Crystal & Space group & Case & Method & Formation energy [eV] \\
\hline
monoclinic Sr$_{2}$LuNbO$_{6}$ & P2$_{1}$/c, #14 & neutral Vac$_\text{Lu}$, 40-atom cell, chemical potentials of the pure elements & r2SCAN+D3(BJ)-ATM & 14.25 \\